- fluorite-type ScH2 (Fm-3m), element: Sc: PBEsol, harmonic softest optical mode frequency at q = 0 in GGA-PBEsol (negative if unstable) 1022 cm⁻¹, highest Γ-point phonon frequency without LO-TO splitting (PBEsol) 1208 cm⁻¹, lowest phonon frequency at cell-doubling q-points (PBEsol, negative if imaginary) 173 cm⁻¹, largest imaginary phonon frequency from PBEsol (shown as negative, 0 if none) 0 cm⁻¹, highest phonon frequency calculated with PBEsol 1240 cm⁻¹, average phonon frequency (PBEsol) 813 cm⁻¹
- LaB2C6 (Pmmm): r2SCAN ρ_calc 3.78 g/cm3, cohesive energy 7.05 eV per atom, total density of states (TDOS) at EF 0.207 per eV per atom
- K3BeF5 (I4/mcm): r²SCAN+rVV10 (remark: without LO-TO splitting) top zone-centre optical mode 845 cm⁻¹
- Ba2AlSbO6 (Fm-3m): r2SCAN effective hole mass mh* along the direction of largest mass 1.81 mₑ, splitting between the top two valence bands at the VBM 0.00 eV, minimum same-k energy spacing from the lowest conduction band to the next near the conduction band minimum 3.45 eV, minimum energy spacing between the highest and second-highest valence bands near the band edge 0.00 eV, magnitude of the exchange splitting of the conduction band edge 0.00 eV, splitting between the spin-up and spin-down valence band maxima 0.00 eV
- Li2SnSe3 (Cc): r²SCAN+rVV10 hydrostatic charge constant (dh) 0.8 pC/N, largest shear component of the piezoelectric tensor dij 10.9 pC/N, largest squared coupling factor of the thickness-shear mode 2.5 %
- Ac6MoO12 (R-3), temperature: 300: Boltzmann equation in PET-MAD, on a structure that the potential relaxed and DFT didn't proportion of lattice thermal conductivity due to interband phonon tunnelling at 300 K (Boltzmann transport, machine-learned interatomic potential) 13 %, proportion of heat-carrying phonon scattering due to 4-phonon interactions at 300 K (Peierls-Boltzmann equation, machine-learning force field) 4 %, MFP below which phonons contribute 50% of κ_lat at 300 K (ML potential, BTE) 53.8 nm
- TlPb7S8 (Fm-3m): PBEsol total magnetic moment per atom 0.00 μ_B/atom
- LaTh2B2C3 (P2/m): r²SCAN+rVV10 ρ_calc 8.29 g/cm3, decomposition energy ΔEd (compound minus competing phases) 153 meV per atom, cohesive energy 6.96 eV per atom, total density of states (TDOS) at EF 0.53 per eV per atom
- InO(OH) (Pmn2_1): r2SCAN static εr 10.3
- NaBF4 (I-42m): r2SCAN formation energy -3.17 eV per atom; vs lab value: NaBF4 (Cmcm): formation enthalpy = -1844.7 kJ/mol (298 K)
- TiIrBi (F-43m): r²SCAN+rVV10, averaged at 300 K ⟨mh*⟩ 0.88 mₑ
- NiGaSi (F-43m): PBE ρ_calc 6.05 g/cm3, decomposition energy ΔEd (compound minus competing phases) 18 meV per atom, cohesive energy 4.32 eV per atom, total density of states (TDOS) at EF 0.32 per eV per atom